Ti3IrN in Cmcm
functional: r²SCAN
field gradient Vzz (Ir): -18.0 ×10²¹ V/m²
field gradient's asymmetry (Ir): 0.78
quadrupole coupling size (Ir): 356 MHz
highest NQR line (Ir): 195 MHz

rhombohedral BaTiO3 in R3m, Co on Ti's site
functional: r²SCAN with HSE06 band edges
zero phonon line (hole capture at charge -2): 2.08 eV
relaxation energy (hole capture at charge -2): 0.72 eV
mean phonon energy (hole capture at charge -2): 64 meV
lower bound on the Huang Rhys factor (hole capture at charge -2): 11.2
classical barrier to nonradiative capture (hole capture at charge -2): 0.64 eV
emission peak if radiative (hole capture at charge -2): 1.36 eV